{"formula": "orthorhombic BaAsF", "sg": "Cmcm, orthorhombic", "xc": "r2SCAN", "longest F bond length in the first coordination shell [angstrom]": 2.660}
{"formula": "Rb4I3BrF4", "sg": "Amm2", "case": "+1% uniaxial strain along [001]", "xc": "r2SCAN", "longest F bond length in the first coordination shell [angstrom]": 2.941, "mean lateral strain ε_lat [%]": -0.272}
{"formula": "orthorhombic bromine pentafluoride", "sg": "Cmc21, orthorhombic", "xc": "r²SCAN+D3(BJ)", "longest F bond length in the first coordination shell [angstrom]": 1.828}
{"formula": "F", "sg": "C2/m", "xc": "r²SCAN+D3(BJ)", "remark": "doubtful", "longest F bond length in the first coordination shell [angstrom]": 1.399}
{"formula": "monoclinic Ca5B3O9F", "sg": "Cm, monoclinic", "case": "under an applied pressure of 8 GPa", "xc": "r2SCAN", "longest F bond length in the first coordination shell [angstrom]": 2.356, "volume strain ε_V [%]": -6.935}
{"formula": "monoclinic W2OF8", "sg": "C2/m, monoclinic", "xc": "r²SCAN+rVV10", "longest F bond length in the first coordination shell [angstrom]": 2.086}
{"formula": "orthorhombic mercuric fluoride", "sg": "Pnma, orthorhombic", "case": "+1% strain applied along the [100] axis", "xc": "HSE06", "longest F bond length in the first coordination shell [angstrom]": 2.488, "mean lateral strain ε_lat [%]": -0.679}
{"formula": "LaGeN2F", "sg": "Cmcm", "case": "-0.8% uniaxial strain along [100]", "xc": "HSE06", "longest F bond length in the first coordination shell [angstrom]": 3.175, "mean lateral strain ε_lat [%]": 0.143}
{"formula": "orthorhombic dichlorodifluoromethane", "sg": "Fdd2, orthorhombic", "case": "under an applied pressure of 1.5 GPa", "xc": "r²SCAN+D3(BJ)", "longest F bond length in the first coordination shell [angstrom]": 1.335, "volume strain ε_V [%]": -11.75}
{"formula": "triclinic MoN2F4", "sg": "P-1, triclinic", "case": "+1.6% strain applied along the [100] axis", "xc": "r²SCAN+rVV10", "longest F bond length in the first coordination shell [angstrom]": 2.087, "mean lateral strain ε_lat [%]": -0.514}